Computed values

1. AlCu (Pmmn, orthorhombic), +2.4% (010) biaxial strain: EAM (force field) (remark: doubtful: it relaxed to a cell whose proportions differ from the given one's by over 8%) strain-induced change in total energy 3.731 meV/atom, average of the two in-plane principal stresses (tension taken as positive) 1.577 GPa
2. HfSn$_{3}$S$_{8}$ (R$\bar{3}$m, rhombohedral), -1.5% uniaxial strain parallel to [1$\bar{1}$00]: PET-OMat-S+D3(BJ) (machine-learned potential) strain-induced change in total energy 1.044 meV/atom, axial stress under uniaxial loading (tensile positive) -1.007 GPa
3. SnS$_{2}$, nanosheet, uniaxial Δa/a$_{0}$ = +1.6%, with a the shortest lattice vector: PET-OMat-S (machine-learned potential) strain-induced change in total energy 1.872 meV/atom, σ$_{2D}$ (uniaxial, tensile positive) 0.945 N/m
4. Ba2ZrPbO6 (Fm-3m), +0.75% biaxial strain in the (111) plane: DFT (PBEsol) strain-induced change in total energy 1.178 meV/atom, average of the two in-plane principal stresses (tension taken as positive) 1.888 GPa
5. CsGaS$_{2}$-mC16, -1.2% (001) biaxial strain: RPBE strain-induced change in total energy 0.582 meV/atom, average of the two in-plane principal stresses (tension taken as positive) -0.220 GPa
6. wurtzite AlAs (P6$_{3}$mc, hexagonal), +3% (0001) biaxial strain: DFT-LDA strain-induced change in total energy 19.74 meV/atom, average of the two in-plane principal stresses (tension taken as positive) 4.552 GPa
7. zinc-blende AlP (F-43m), -3% uniaxial strain along [110]: DFT-LDA strain-induced change in total energy 7.736 meV/atom, axial stress under uniaxial loading (tensile positive) -4.174 GPa
8. Mg$_{4}$ZnO$_{5}$ (R$\bar{3}$m, rhombohedral), -1.5% uniaxial strain parallel to [0001]: rigid-ion Morse (force field) strain-induced change in total energy 1.752 meV/atom, axial stress under uniaxial loading (tensile positive) -3.962 GPa